Calculated properties

formula; system; functional; remark; surface stress along the cell's 7.55 Å edge (positive if tensile) [N/m]; surface stress perpendicular to the cell's 7.55 Å edge (positive if tensile) [N/m]; magnitude of the shear surface stress along the cell's 7.55 Å edge [N/m]
freestanding anatase (I41/amd) TiO2 (101) slab with 4 cation layers; 2×1 in-plane cell, uptake of 2 NH3 per face per 39 Å²; r²SCAN+rVV10; not checked against measurements; 1.67; 2.15; 0.02